Computed values

formula	symmetry	case	method	remark	surface energy per unit area [J m-2]
YNi2In	P63/mmc	(10-10) surface, 11.3 Å film	HSE12s	doubtful: it includes the strain energy of another functional's geometry	1.61